| Crystal | Space group | Case | Method | Remark | Result |
|---|---|---|---|---|---|
| rutile TiO₂ with 1 Mg_Ti and 1 V_O per 8-f.u. cell | - | most stable configuration found, (001)-oriented film, 0% in-plane biaxial strain, Cm symmetry, axes of the ideal rutile cell, a ≤ b, monodomain, fixed strain, 0 K | r2SCAN+rVV10 with PBEsol's Born charges and ε∞ | this method missed its lab check; undoped rutile TiO2 comes out much too soft | mean static permittivity 78.7; static permittivity normal to the film 98.3; static permittivity along a 68.9; static permittivity along b 68.9; static permittivity along c 98.3 |
| the reaction AlH2F* → AlH2* + F* on Ru(0001) | - | - | rev-vdW-DF2 | this method puts whole depositions too far uphill | reaction energy (each species adsorbed separately) 1.83 eV |
| surface reaction CHC(ads) + O(ads) → C2(ads) + OH(ads) on Cu(111) | - | - | optB88-vdW//rev-vdW-DF2 | the same calculation in rev-vdW-DF2 missed its lab check | activation barrier from the separately adsorbed reactants 0.89 eV |
| amorphous InGaZnO₄ with 6.9 OH/nm² | - | reaction O-Ga(NMe2)2* + H2O → O-Ga(NMe2)(OH)* + HNMe2 (co-reactant's ligand exchange; following O-H* + Ga(NMe2)3 → O-Ga(NMe2)2* + HNMe2; the grafted Ga is bonded to one O and one OH of the surface), 1.16 nm² simulation cell | r2SCAN+rVV10 | one patch of a glass that a learned potential made | zero-point correction to the activation barrier (from the adsorbed state) -0.11 eV; zero-point correction to the transition-state energy (relative to the separated reactants) -0.01 eV; zero-point correction to the adsorption energy before reaction 0.10 eV; zero-point correction to the reaction energy (from the separated reactants to the separated products) 0.06 eV |
| zinc blende boron phosphide | F4̄3m | substitutional chromium impurity at the boron site | HSE06 hybrid DFT | less sure for a partly filled d or f shell; this method missed its lab check | transition level above valence band (+1/0) 0.76 eV; transition level below conduction band (+1/0) 1.20 eV; transition level above valence band (0/-1) 1.57 eV; transition level below conduction band (0/-1) 0.39 eV |
| the gas-phase oxygen transfer Co(CO)2(NO) + N2O → CoO(CO)2(NO) + N2 | - | - | transition-state theory with Eckart tunneling on ωB97M-V//ωB97X-D3(BJ) | this method missed its lab check on rates; spin-contaminated; a lower saddle may exist; one step's saddle wasn't found in DFT; needs a change of spin, so may be far slower | log10 of the reaction probability per collision (100 °C, triplet path, high-pressure limit) -18.1; log10 of the reaction probability per collision (200 °C, triplet path, high-pressure limit) -14.9; log10 of the reaction probability per collision (300 °C, triplet path, high-pressure limit) -12.9; log10 of the reaction probability per collision (400 °C, triplet path, high-pressure limit) -11.4 |
| gas-phase NH₃⁺ formation via e⁻ + BH(NH₃) → BH + NH₃⁺ + 2e⁻ | - | - | ωB97M-V//ωB97X-D3(BJ) | not checked against measurements; a ground state's spin is unsure | thermochemical threshold energy at 0 K 10.79 eV |
| bare Ir(111) | - | C atom (in CH3; bonded to 3 H, and to Ir of the surface) of the adsorbed product of the step GaMe3 → GaMe2* + Me*, coverage 0.98 per nm² | RPBE ΔSCF on r2SCAN+rVV10 geometries | not checked against measurements; the product may have lower forms | core-level C 1s binding-energy shift (relative to C bonded to 3 H and Ga in gaseous GaMe3, after adding the adsorbate-free surface's work function) -1.40 eV |
| molybdenum | Im3̄m | migration of the phosphorus interstitial | RPBE on rescaled r2SCAN geometries | not checked against measurements; the barrier differs much at the rougher settings that chose the path | migration barrier for diffusion in three dimensions (without zero-point energy) 0.27 eV; migration barrier for diffusion in three dimensions (with zero-point energy from r2SCAN) 0.25 eV |
| P-substituted 2H-MoTe₂ (P63/mmc, 6.25% of the Te sublattice, 1.6×10²¹ dopants/cm³) | - | bulk layered material, ordered neutral dopants, lattice constants fixed at pristine r2SCAN+rVV10 values, SOC neglected | TASK on r2SCAN+rVV10 geometries | not checked against measurements; its carriers are neither clearly free nor bound | shift of the conduction band edge on doping (aligned at the host's cores) 0.090 eV; spectral weight kept by the conduction band edge 90 %; share of the conduction band edge on P 0.5 % |
| H-terminated Si(100)-(2×1), one H per surface dimer atom | - | reaction Si-H* + HfCpCl3 → Si-HfCl3* + CpH (HfCpCl3 = trichloro(cyclopentadienyl)hafnium), 1.18 nm² periodic slab, gas held at 10 Pa | transition-state theory on optB88-vdW//r2SCAN+rVV10 | r2SCAN+rVV10 missed its lab check on sticking probabilities; the saddle may be that of another motion; with estimated vibrations | log10 of the rate constant of the reaction from the adsorbed state in s⁻¹ (250 °C) -7.0 |
| SiH₃SiHSiH₃ on a tetragonal MoSi₂(110) surface terminated by both Mo and Si atoms | - | - | rev-vdW-DF2 | this method missed its lab check; an adsorbate has partly split; some starts fell apart, so it may be short-lived | formation energy (against SiH4(g) and H2(g)) -2.97 eV |
| amorphous InZnO_x (In/Zn = 2/1) | - | O atom (bonded to 3 In and 1 Zn at 2.03 to 2.16 Å), quenched structure 1, no defects | r2SCAN meta-GGA | such values missed their lab check; a learned potential made the glass; the sign means little, as η is near 1 | quadrupole coupling C_Q of ¹⁷O 3.01 MHz; field-gradient asymmetry η 0.99 |
| gaseous InMe(vinyl)⁻ | - | singlet, anion of: methyl(vinyl)indium | ωB97X-D3(BJ) | - | zero-point energy 2.001 eV |
| dissociation of an isolated VI₄ molecule into VI₃ and I⁻ upon capture of a free electron | - | - | B2GP-PLYP-D3(BJ)//ωB97X-D3(BJ) | not checked against measurements; an electronic state is unsure | thermochemical threshold energy at 0 K -0.30 eV |
| aluminum nitride | P6₃mc | I2 stacking fault on (0001), supercell of reduced length | PBEsol on r2SCAN geometries | the same calculation in r2SCAN missed its lab check on alloys | fault energy 190 mJ/m² |
| gas-phase reaction SiCl(CH3)3 + Si(NH2)(OSiH3)3 → Si(CH3)3(NHSi(OSiH3)3) + HCl | - | second reactant: a molecular model of an amino group on oxide; surface modeled: silicon oxynitride | transition-state theory with Eckart tunneling on r2SCAN-D4//ωB97X-D3(BJ) | not checked against measurements | log10 of the rate constant in cm³ molecule⁻¹ s⁻¹ (100 °C, high-pressure limit) -29.5; log10 of the rate constant in cm³ molecule⁻¹ s⁻¹ (200 °C, high-pressure limit) -27.0; log10 of the rate constant in cm³ molecule⁻¹ s⁻¹ (300 °C, high-pressure limit) -25.4; log10 of the rate constant in cm³ molecule⁻¹ s⁻¹ (400 °C, high-pressure limit) -24.2 |
| zinc blende indium phosphide | - | complex of a phosphorus vacancy defect and an indium vacancy defect, charge -1, spin 1/2, about C3v symmetry, nucleus: In with 4 P at 2.56 to 2.58 Å, 4.01 Å from the atom with the most spin, mean of 6 alike | HSE06 hybrid DFT | this charge is never the stable one; the isotropic part lacks core polarization | principal ¹¹⁵In hyperfine value (smallest in size) 35.0 MHz; principal ¹¹⁵In hyperfine value (middle in size) 35.7 MHz; principal ¹¹⁵In hyperfine value (largest in size) 42.4 MHz |
| T-phase (P42/nmc) Hf₀.₅Zr₀.₅O₂ (101) film with 4 layers of metal ions and vacuum on both sides | - | clean slab, Hf and Zr on alternating planes, indexed to a 3.6 × 3.6 × 5.2 Å bulk cell | r2SCAN+rVV10 | not checked against measurements; the k-mesh can miss a band edge | electron affinity (from the bulk band edge, face with the higher vacuum level) 2.84 eV; electron affinity (from the bulk band edge, face with the lower vacuum level) 2.81 eV |
| the gas-phase dissociative electron attachment e⁻ + TiClBr2 → TiClBr⁻ + Br | - | - | PBE0-D3(BJ)//ωB97X-D3(BJ) | not checked against measurements; a ground state's spin is unsure | thermochemical threshold energy at 0 K 2.37 eV |
| a-In–Ga–Zn–O with cation ratio In:Ga:Zn = 1:1:2 | - | Ga atom (bonded to 4 O; 3.36 Å from the defect) at an O vacancy (charge +2; the missing O was bonded to 2 In and 2 Zn; nearest metals Zn at 2.0 Å, In at 2.4 Å, In at 2.4 Å, Zn at 3.0 Å and Ga at 3.4 Å) | r2SCAN meta-GGA | not checked against measurements; a learned potential made the glass; includes a lasting rearrangement of the glass; without the cell's charged background, about 0.2 eV higher per unit of positive charge; with the core hole its sign may differ | initial-state Ga 1s binding-energy shift (relative to its element's mean in the defect-free film) 0.20 eV; initial-state Ga 1s binding-energy shift (relative to the same atom without the defect) 0.08 eV |
| hydroxylated monoclinic HfO2(-111), with 2.3 terminal OH and 2.3 bridging OH per nm² | - | surface Hf atom (bonded to 6 O, and to Cl of the adsorbate; 1.8 Å below the adsorbate-free surface's top heavy atom; one of 3 alike) beside the adsorbed product of the step O-H* + MoCl5 → O-MoCl4* + HCl, coverage 0.76 per nm² | r2SCAN ΔSCF on r2SCAN+rVV10 geometries | its lab check passed, but had no case like this; the product may have lower forms; less sure for a transition metal in a compound | core-level Hf 4f7/2 binding-energy shift (relative to the substrate's own line) 0.26 eV; initial-state part of the Hf 4f7/2 shift (relative to the substrate's own line) 0.26 eV; final-state (screening) part of the Hf 4f7/2 shift (relative to the substrate's own line) 0.00 eV |
| a-In–Ga–Zn–O with cation ratio In:Ga:Zn = 1:2:1 | - | O atom (bonded to 3 Ga and 1 Zn; 3.54 Å from the defect) at interstitial H (charge -1; as H on metal; nearest metals Ga at 1.7 Å, Zn at 1.7 Å, Ga at 2.5 Å, Zn at 2.7 Å and Ga at 3.0 Å) | HSE06 on r2SCAN geometries | such values missed their lab check; a learned potential made the glass; usually not the lowest form at this charge; includes a lasting rearrangement of the glass | quadrupole coupling C_Q of ¹⁷O 2.75 MHz |
| hydroxylated α-cristobalite SiO₂(101) with 4.9 single silanols per nm² | - | reaction O-Ru(C5H5)* + H2O → O-Ru(OH)* + CpH (co-reactant's ligand exchange; following O-H* + RuCp2 → O-Ru(C5H5)* + CpH; the grafted Ru is bonded to one O and one OH of the surface), 1.63 nm² simulation cell | transition-state theory on rev-vdW-DF2//r2SCAN+rVV10 | r2SCAN+rVV10 missed its lab check on barriers; a lower path may exist; a spin crossing wasn't calculated; the products lie above the transition state | log10 of the rate constant of crossing the barrier in s⁻¹ (from the adsorbed state, 400 °C) 4.3 |
| C | Fd-3m | Na on C's site, neutral, 3 unpaired electrons | HSE06 hybrid DFT | from a small supercell, whose images affect the defect strongly; rough, as an atom is too loosely held to be harmonic | on-site force constant of Na (softest direction) 17.7 eV/Å²; on-site force constant of Na (intermediate direction) 18.6 eV/Å²; on-site force constant of Na (stiffest direction) 18.6 eV/Å² |
| Si₃Ge in the P-4m2 structure with phosphorus substituting for 12.5% of the germanium (1.5×10²¹ dopant atoms per cm³) | - | ordered alloy, neutral dopants in a periodic supercell, undoped r2SCAN lattice parameters, without SOC | TASK on r2SCAN geometries | the same calculation in HSE06 missed its lab check; the sampled k-points may miss some valleys | optical effective mass (undoped host with as many electrons in jellium) 0.450 m_e; unscreened plasma energy (undoped host with as many electrons in jellium) 2.15 eV |
| scandium trialuminide | Pm3̄m | B bound to the Al vacancy | RPBE on rescaled r2SCAN geometries | not checked against measurements | log10 of the vacancies per host atom needed to trap half of the B (100 °C) -9.7; log10 of the vacancies per host atom needed to trap half of the B (400 °C) -6.1; log10 of the vacancies per host atom needed to trap half of the B (800 °C) -4.4 |
| WO3 | P21/c | Ca on W's site | HSE06 hybrid DFT | the host's gap is unsure | transition level above valence band (-2/-4) 1.80 eV; transition level below conduction band (-2/-4) 1.31 eV |
| non-crystalline Ga₂O₃ | - | O atom (neighbours Ga at 1.82 Å (which has 4 O), Ga at 1.98 Å (5 O), Ga at 2.00 Å (5 O)), no defects, quench #4, broadening = 1 eV, energy calibrated to expt. ZnO peak | r2SCAN with a full core hole | not checked against measurements; a learned potential made the glass | peak cross-section of the O K-edge absorption (1st of 4 peaks) 1.03 Mb; peak cross-section of the O K-edge absorption (2nd of 4 peaks) 0.80 Mb; peak cross-section of the O K-edge absorption (3rd of 4 peaks) 1.04 Mb; peak cross-section of the O K-edge absorption (4th of 4 peaks) 0.41 Mb |
| AlMe2Cl adsorbed on the bare TiN(100) surface | - | adsorbed without dissociation, 0.86/nm² | rev-vdW-DF2 | - | shortest bond from adsorbate Cl to surface Ti 2.62 Å |
| a-Si:H with C_H = 10 at.% (simulation cell: H₁₂Si₁₀₈) | - | reaction Si-H + H2 → Si-H + H2 of one molecule with one Si-H bond, at one 1.49 Å bond picked as typical, with the attacked Si bonded to 1 H and 3 Si, and the leaving H to 1 Si | r2SCAN on r2SCAN+rVV10 geometries | the same calculation in r2SCAN+rVV10 missed its lab check on reaction energies; a learned potential made the glass; some cells of the glass have a lower form; an exchange, so it measures only a rearrangement of the glass | reaction energy (from the free gas and the empty glass, with the by-product removed to the gas, negative if favourable) 0.00 eV |
| gas-phase dissociative ionization e⁻ + TiPhCl3 → TiCl3 + Ph⁺ + 2 e⁻ | - | - | B2GP-PLYP-D3(BJ)//ωB97X-D3(BJ) | not checked against measurements | thermochemical threshold energy at 0 K 11.09 eV |